First-principles data

Crystal  Symmetry  Theory  Remark  Energy of mixing from Ni6CuIn5 and Ni6CuAu5 in the Pmm2 structure [meV/atom]
Ni₆CuIn₂Au₃  Pmm2  DFT-LDA  doubtful: it includes the strain energy of another functional's geometry  -36.62